Simulation summary

Q: What does ωB97M-V//ωB97X-D3(BJ) give for the gas-phase protolysis YCp3 + N2H4 → Y(NH2NH)Cp2 + CpH (remark: this method missed its lab check on activation energies)?
A: The enthalpy barrier at 298 K with respect to the free reactants on the singlet potential energy surface is 50.3 kJ mol⁻¹.

Task: estimate the r2SCAN-D4//ωB97X-D3(BJ) result for the homogeneous gas-phase protolytic reaction between BCl3 and PH3 producing BCl2PH2 and HCl (remark: the same calculation in ωB97M-V missed its lab check on activation energies).
Answer: enthalpy barrier at 298 K with respect to the free reactants on the singlet potential energy surface 110.1 kJ mol⁻¹

Q: What does PBE0-D3(BJ)//ωB97X-D3(BJ) give for the gas-phase protolysis Si(CH3)3(OH) + H2O → Si(CH3)2(OH)2 + CH4 (remark: the same calculation in ωB97M-V missed its lab check on activation energies)?
A: The enthalpy barrier at 298 K with respect to the free reactants on the singlet potential energy surface is 167.8 kJ mol⁻¹.

Q: What does ωB97M-V//ωB97X-D3(BJ) give for the homogeneous gas-phase protolytic reaction between BBr2F and HF producing BBrF2 and HBr (remark: this method missed its lab check on activation energies)?
A: The enthalpy barrier at 298 K with respect to the free reactants on the singlet potential energy surface is 41.3 kJ mol⁻¹.

Q: What does PW6B95-D3(BJ)//ωB97X-D3(BJ) give for the gas-phase oxygen transfer Ir(C2H4)(acac) + N2O → IrO(C2H4)(acac) + N2 (acac: acetylacetonate) (remark: the same calculation in ωB97M-V missed its lab check on activation energies; spin-contaminated; strong spin-orbit coupling is left out; a far lower saddle may exist)?
A: The enthalpy barrier at 298 K with respect to the free reactants on the singlet potential energy surface is -10.0 kJ mol⁻¹.

Q: What does PW6B95-D3(BJ)//ωB97X-D3(BJ) give for the reaction of Ti(CH3)Cl3 with SiH2Cl2 to form Ti(SiHCl2)Cl3 and CH4 in the gas phase (remark: not checked against measurements)?
A: The enthalpy barrier at 298 K with respect to the free reactants on the singlet potential energy surface is 102.8 kJ mol⁻¹.

Task: estimate the ωB97M-V//ωB97X-D3(BJ) (ωB97X-V for some structures) result for the reaction of NiCl2 with SiHCl3 to form Ni(SiCl3)Cl and HCl in the gas phase (remark: not checked against measurements; the saddle lies below the separated products).
Answer: enthalpy barrier at 298 K with respect to the free reactants on the singlet potential energy surface 90.7 kJ mol⁻¹

Q: What does r2SCAN-D4//ωB97X-D3(BJ) give for the gas-phase oxidative addition Rh(Me-amd)(CO)2 + Si2H6 → Rh(Me-amd)(SiH3)2(CO)2 (Me-amd: N,N'-dimethylacetamidinate) (remark: the same calculation in ωB97M-V missed its lab check on activation energies)?
A: The enthalpy barrier at 298 K with respect to the free reactants on the singlet potential energy surface is 36.8 kJ mol⁻¹.

Q: What does ωB97M-V//ωB97X-D3(BJ) give for the gas-phase protolysis PtH(MeCp)(CH3)2 + H2 → PtH2(MeCp)(CH3) + CH4 (remark: this method missed its lab check on activation energies; part of the path wasn't followed, so the barrier may be higher)?
A: The enthalpy barrier at 298 K with respect to the free reactants on the singlet potential energy surface is 186.2 kJ mol⁻¹.

Task: estimate the PBE0-D3(BJ)//ωB97X-D3(BJ) result for the homogeneous gas-phase protolytic reaction between Ti(CH3)Cl3 and N2H4 producing Ti(NH2NH)(CH3)Cl2 and HCl (remark: the same calculation in ωB97M-V missed its lab check on activation energies; the saddle lies below the separated products).
Answer: enthalpy barrier at 298 K with respect to the free reactants on the singlet potential energy surface -8.2 kJ mol⁻¹

Task: estimate the ωB97M-V//ωB97X-D3(BJ) result for the homogeneous gas-phase protolytic reaction between Ga(C2H5)3 and CH3CH2OH producing Ga(CH3CH2O)(C2H5)2 and C2H6 (remark: this method missed its lab check on activation energies).
Answer: enthalpy barrier at 298 K with respect to the free reactants on the singlet potential energy surface 26.8 kJ mol⁻¹

Task: estimate the ωB97M-V//ωB97X-D3(BJ) result for the gas-phase ligand exchange MoHCp(CO)3 + SiH3N(CH3)2 → Mo(N(CH3)2)Cp(CO)3 + SiH4 (remark: not checked against measurements; part of the path wasn't followed, so the barrier may be higher).
Answer: enthalpy barrier at 298 K with respect to the free reactants on the singlet potential energy surface 242.4 kJ mol⁻¹

Q: What does CCSD(T)//ωB97X-D3(BJ) (ωB97X-V for some structures) give for WOF4 + HF → W(OH)F5 (addition, gas phase) (remark: not checked against measurements; its basis overbinds saddles with such heavy atoms, so the barrier is probably too low)?
A: The enthalpy barrier at 298 K with respect to the free reactants on the singlet potential energy surface is 74.2 kJ mol⁻¹.

Q: What does PW6B95-D3(BJ)//ωB97X-D3(BJ) give for the gas-phase ligand exchange SiH(CH3)2(N(CH3)2) + SiH4 → SiH2(CH3)(N(CH3)2) + SiH3CH3 (remark: not checked against measurements)?
A: The enthalpy barrier at 298 K with respect to the free reactants on the singlet potential energy surface is 242.1 kJ mol⁻¹.

Q: What does ωB97M-V//ωB97X-D3(BJ) give for the gas-phase oxidative addition Cu(hfac) + SiH2Cl2 → Cu(SiH2Cl)(hfac)Cl (hfac: hexafluoroacetylacetonate) (remark: this method missed its lab check on activation energies)?
A: The enthalpy of activation at 298 K (triplet pathway, from separated reactants) is 195.2 kJ mol⁻¹.

Q: What does r2SCAN-D4//ωB97X-D3(BJ) give for the vapor-phase conversion of PtCl2(CO)2 into PtH(GeH3)Cl2(CO)2 via GeH4 oxidative addition (remark: the same calculation in ωB97M-V missed its lab check on activation energies)?
A: The enthalpy barrier at 298 K with respect to the free reactants on the singlet potential energy surface is 91.6 kJ mol⁻¹.

Task: estimate the r2SCAN-D4//ωB97X-D3(BJ) result for the gas-phase silylation VCl4 + Si2Cl6 → V(SiCl3)Cl3 + SiCl4 (remark: not checked against measurements).
Answer: ΔH‡ (298 K, doublet path, vs. separated reactants) 216.0 kJ mol⁻¹

Task: estimate the CCSD(T)//ωB97X-D3(BJ) result for the homogeneous gas-phase protolytic reaction between SiH2Br2 and H2 producing SiH3Br and HBr (remark: the same calculation in ωB97M-V missed its lab check on activation energies; its basis overbinds saddles with such heavy atoms, so the barrier is probably too low).
Answer: enthalpy barrier at 298 K with respect to the free reactants on the singlet potential energy surface 216.0 kJ mol⁻¹

Task: estimate the CCSD(T)//ωB97X-D3(BJ) result for the gas-phase protolysis W(NH2)2F4 + NH3 → W(NH2)3F3 + HF (remark: the same calculation in ωB97M-V missed its lab check on activation energies; its basis overbinds saddles with such heavy atoms, so the barrier is probably too low).
Answer: enthalpy barrier at 298 K with respect to the free reactants on the singlet potential energy surface 64.4 kJ mol⁻¹

Task: estimate the CCSD(T)//ωB97X-D3(BJ) result for the vapor-phase ligand metathesis of SnCl2 with SiH2Cl2 giving SnHCl and SiHCl3 (remark: not checked against measurements; its basis overbinds saddles with such heavy atoms, so the barrier is probably too low).
Answer: enthalpy barrier at 298 K with respect to the free reactants on the singlet potential energy surface 64.2 kJ mol⁻¹

Q: What does ωB97M-V//ωB97X-D3(BJ) give for the gas-phase ligand exchange Ni(tmeda)Cl2 + SiH2I2 → Ni(tmeda)ClI + SiH2ClI (tmeda: tetramethylethylenediamine) (remark: not checked against measurements)?
A: The enthalpy of activation at 298 K (triplet pathway, from separated reactants) is 32.1 kJ mol⁻¹.

Q: What does PBE0-D3(BJ)//ωB97X-D3(BJ) give for the gas-phase ligand exchange B(CH3)3 + Si(CH3)3(N(CH3)2) → B(CH3)2(N(CH3)2) + Si(CH3)4 (remark: not checked against measurements)?
A: The enthalpy barrier at 298 K with respect to the free reactants on the singlet potential energy surface is 135.5 kJ mol⁻¹.

Task: estimate the PW6B95-D3(BJ)//ωB97X-D3(BJ) result for the gas-phase ligand exchange Ir(hfac)(CO)2 + SiH2Cl2 → IrCl(CO)2 + SiH2ClOC(CF3)(CHC(CF3)(O)) (hfac: hexafluoroacetylacetonate) (remark: not checked against measurements; the saddle lies below the separated products).
Answer: enthalpy barrier at 298 K with respect to the free reactants on the singlet potential energy surface 89.6 kJ mol⁻¹

Q: What does r2SCAN-D4//ωB97X-D3(BJ) give for the gas-phase reaction MoO2Br2 + Si(NH2)(OSiH3)3 → MoO(OSi(OSiH3)3)(NH2)Br2 (second reactant: a molecular model of an amino group on oxide; surface modeled: silicon oxynitride) (remark: not checked against measurements; another of the model's groups binds in the highest saddle, which may lie too low)?
A: The enthalpy barrier at 298 K with respect to the free reactants on the singlet potential energy surface is 7.9 kJ mol⁻¹.